Calculated properties

Q: What does r²SCAN give for an O atom (bonded to 3 In and 1 Ga; 2.60 Å from the defect) at an O vacancy holding two H (charge +2; as one H on metal and a hydroxyl; the missing O was bonded to 3 In and 1 Zn; nearest metals Zn at 1.8 Å, In at 2.1 Å, In at 2.4 Å, In at 2.4 Å and Ga at 3.8 Å) in amorphous In-Ga-Zn oxide (In:Ga:Zn = 2:1:1) (remark: not checked against measurements; a learned potential made the glass; without the cell's charged background, about 0.2 eV higher per unit of positive charge; with the core hole its sign may differ)?
A: The initial-state O 1s core-level shift (CLS) from the mean O binding energy in the defect-free film is 0.69 eV and the initial-state O 1s core-level binding energy shift relative to the same atom in the defect-free structure is 0.34 eV.

Q: What does r²SCAN give for slip by [001] on (100) in cubic NiGa [Pm-3m] (remark: not checked against measurements)?
A: The γ_usf with in-plane atomic positions held fixed and relaxation along the plane normal is 804 mJ/m², the u_max/u_slip on the γ-line, with relaxation only perpendicular to the slip plane is 0.5 and the peak restoring shear stress from the GSFE curve, normal-only relaxation is 10.82 GPa.

Q: What does r2SCAN+rVV10 give for a top Sn atom (originally bonded to 5 O) carrying 3 tfac (the surface has 3 H on its O atoms; tfac = trifluoroacetylacetonate) on clean rutile SnO₂(110) surface (lateral cell area of 1.29 nm²) (remark: a state may be metastable; crowded by its periodic images; sensitive to the slab's thickness)?
A: The Bader net atomic charge (NAC) of Sn is 2.65 e, the net Bader charge of all ligands is -2.15 e, the outward relaxation of the Sn atom is 1.83 angstrom, the d_min(Sn–surface) is 2.03 angstrom and the residual coordination number of the Sn atom to the surface is 3.

Q: What does RPBE//rev-vdW-DF2 give for cubic PdAl(201) [P2₁3] (outer planes as cut: Al/Al/Al/Pd at depths of 0.0/0.4/0.7/0.9 Å) (remark: not checked against measurements)?
A: The γ_surf (at mid-range chemical potentials) is 1.47 J m⁻².

Q: What does harmonic transition-state theory on r2SCAN+rVV10//rev-vdW-DF2 give for the reaction AlH(Me-amd)* → Al(Me-amd)* + H* on Al/Rh-terminated RhAl(110) (Me-amd: N,N'-dimethylacetamidinate) (remark: the same calculation in rev-vdW-DF2 missed its lab check on barriers)?
A: The log₁₀ of the forward rate constant k_f (s⁻¹) at 200 °C is 12.8, the log₁₀ of the forward rate constant k_f (s⁻¹) at 300 °C is 12.9, the log₁₀ of the forward rate constant k_f (s⁻¹) at 400 °C is 13.0 and the lg(k_rev/s⁻¹) at 300 °C, site-normalised, unit coverages is 12.7.

Task: estimate the HSE06 on r2SCAN+rVV10 geometries result for AlN (wurtzite), Lu content 16.7% of cation sites (stress-free, single Al₄₀Lu₈N₄₈ special quasirandom structure, collective polarization reversal through the hexagonal-BN-like intermediate).
Answer: theoretical band gap E_g (at the transition state) 3.59 eV

Q: What does r2SCAN+rVV10//rev-vdW-DF2 give for AlH3(N(CH3)3) adsorbed on Al-terminated RuAl(100) precovered with 16.7 O per nm² (simulation cell of 1.07 nm² in the surface plane) (remark: the same calculation in rev-vdW-DF2 missed its lab check on clean surfaces; the surface itself rearranges; the layer rearranges into a lower form than its reference; an adsorbed state may be short-lived; it may split as it lands; the layer has a lower arrangement that the search missed; it binds differently on the clean surface)?
A: The shift in adsorption energy vs. the clean surface (positive if weaker) is 1.94 eV.

Q: What does B2GP-PLYP-D3(BJ)//ωB97X-D3(BJ) give for the gas-phase dissociative electron attachment e⁻ + EtCpH → EtCp⁻ + H (parent molecule: 1-ethylcyclopentadiene) (remark: not checked against measurements)?
A: The minimum energy thermochemically required for the reaction at 0 K is 1.63 eV.

Task: estimate the HISS result for interstitial H in alpha-quartz SiO2 [P3221] (net spin 1 μB at charge 0 and 0 μB at charge -1) (remark: one charge is never the lowest (negative U); this method missed its lab check).
Answer: E(0/−) - E_VBM 5.50 eV and E_CBM - E(0/−) 3.47 eV

Q: What does r²SCAN give for Cu on Mo's site in amorphous Mo2C (mean over sites) (remark: not checked against measurements; a learned potential made the glass; some hops end in hardly any well; sites were chosen for an easy hop of the host's atom)?
A: The migration energy for exchange with a neighbouring Mo vacancy is 0.44 eV and the activation energy of the vacancy hop relative to that of Mo itself (difference in barriers minus vacancy binding) is -0.70 eV.

Task: estimate the r²SCAN result for one added water molecule (whole or as two hydroxyls) in amorphous InGaZnO4 (cooled at 270 K/ps) (charge 0, as two hydroxyls, with O bonded to Ga at 1.91 Å, In at 2.22 Å, Zn at 2.35 Å, and O bonded to Zn at 2.00 Å, Zn at 2.06 Å, In at 2.25 Å) (remark: a learned potential made the glass).
Answer: highest harmonic frequency from a partial Hessian of the defect atoms only 3528 cm⁻¹ and mean QTAIM charge of those O atoms -1.27 e

Q: What does PBE0-D3(BJ)//ωB97X-D3(BJ) give for dissociative electron capture by gaseous TaCl(NH₂) to give Ta(NH₂) + Cl⁻ (remark: not checked against measurements; a ground state's spin is unsure)?
A: The minimum energy thermochemically required for the reaction at 0 K is 1.48 eV.